When the reaction HCOOH* → HCOO* + H* on Ru(0001) precovered with 0.6 p-cymene per nm² (1.59 nm² cell, cymene: p-cymene) is calculated with rev-vdW-DF2 (remark: this method missed its lab check on clean surfaces' barriers; any barrier to entering the layer is left out), the apparent activation barrier, referenced to the gas-phase reactant is -0.55 eV.

When the surface reaction HCN_ads → CH_ads + N_ads on Ir(111) with 3.9 × 10¹⁴ cm⁻² of preadsorbed N (slab area 1.03 × 10⁻¹⁴ cm² per cell) is calculated with r2SCAN+rVV10//rev-vdW-DF2 (remark: the same calculation in rev-vdW-DF2 missed its lab check on clean surfaces' barriers; the barrier may be too high, as the path starts above the reactants' lowest state; the layer rearranges into a higher form than its reference, and a lower one may exist; any barrier to entering the layer is left out), the apparent activation barrier, referenced to the gas-phase reactant is 0.07 eV.

When the reaction Ni(CH2CHCH2)(Cp)* → Ni(Cp)* + CH2CHCH2* on Al/Ni-terminated NiAl(110) precovered with 10.7 H per nm² (slab area 0.94 × 10⁻¹⁴ cm² per cell) is calculated with RPBE//rev-vdW-DF2 (remark: DFT didn't follow the whole path), the apparent activation barrier, referenced to the gas-phase reactant is 1.27 eV.

We ran rev-vdW-DF2 on the reaction RhCl(CO)2* → RhCl(CO)* + CO* on Rh(211) precovered with 7.5 CO per nm² (1.07 nm² cell) (remark: this method missed its lab check on clean surfaces' barriers; the saddle has no imaginary mode on a rigid slab; any barrier to entering the layer is left out; the saddle is mainly another motion than the bond's breaking) and found that its apparent activation barrier, referenced to the gas-phase reactant is -3.42 eV.

When HI* → H* + I* on I-precovered Mo(321) (6.3 I atoms/nm²) (slab area 1.11 × 10⁻¹⁴ cm² per cell) is calculated with r2SCAN+rVV10//rev-vdW-DF2 (remark: the same calculation in rev-vdW-DF2 missed its lab check on clean surfaces' barriers; any barrier to entering the layer is left out), the apparent activation barrier, referenced to the gas-phase reactant is -0.50 eV.

When the reaction SiBrI3* → SiI3* + Br* on Si-terminated C49-TiSi2(021) (axes a < c < b) is calculated with RPBE//rev-vdW-DF2 (remark: a lower path, on which other bonds change too, may exist; further bonds break past the saddle), the apparent activation barrier, referenced to the gas-phase reactant is 0.90 eV.

We ran r2SCAN+rVV10//rev-vdW-DF2 on ScCl₃* dissociation to ScCl₂* and Cl* on the Al/Sc-terminated Al₃Sc(111) surface at a preadsorbed CH₃CH(CH₂)CH₃ coverage of 3.4 nm⁻² (slab area 1.16 × 10⁻¹⁴ cm² per cell) (remark: the same calculation in rev-vdW-DF2 missed its lab check on clean surfaces' barriers; the saddle has no imaginary mode on a rigid slab; the layer rearranges into a higher form than its reference, and a lower one may exist) and found that its apparent activation barrier, referenced to the gas-phase reactant is -0.92 eV and its coverage-induced shift of the transition-state energy from its clean-surface value, both relative to the gas phase is 1.46 eV.

We ran optB88-vdW//rev-vdW-DF2 on the reaction SiH2Cl2* → SiHCl2* + H* on Co/Si-terminated CoSi(100) precovered with 3.2 Me-amd per nm² (1.56 nm² cell, Me-amd: N,N'-dimethylacetamidinate) (remark: the same calculation in rev-vdW-DF2 missed its lab check on clean surfaces' barriers; the layer has a lower arrangement that the search missed; any barrier to entering the layer is left out; only an estimate, as no saddle converged) and found that its apparent activation barrier, referenced to the gas-phase reactant is -0.48 eV.